Computed values

bare NiAl(110) slab, reaction Hf(MeCp)2Me(OMe) → Hf(MeCp)2(OMe)* + Me* (Hf(MeCp)2Me(OMe) = methoxo(methyl)bis(methylcyclopentadienyl)hafnium), cell footprint 0.92 nm² / r²SCAN+rVV10 / d$_{TS}$(Hf–C) of the bond cleaved in the reaction: 3.18 Å / lower limit of the transition-state imaginary frequency: 79 cm-1